According to r2SCAN, an O atom (bonded to 2 In and 2 Zn; 3.02 Å from the defect) at an O vacancy (charge +2; the missing O was bonded to 1 Ga and 2 Zn; nearest metals Zn at 2.1 Å, Zn at 3.1 Å, Zn at 3.3 Å, Zn at 3.4 Å and In at 3.4 Å) in low-density amorphous structure of InGaZnO₄ at 5.24 grams per cubic centimetre (remark: not checked against measurements; a learned potential made the glass; includes a lasting rearrangement of the glass; without the cell's charged background, about 0.2 eV higher per unit of positive charge; with the core hole its sign may differ) has an initial-state O 1s binding-energy shift (relative to its element's mean in the defect-free film) of 0.69 eV and an initial-state O 1s binding-energy shift (relative to the same atom without the defect) of 0.81 eV.